First-principles data

r2SCAN+U run on MgAs2O6 (P-31m), no spin finished: mass per unit volume = 5.00 g/cm³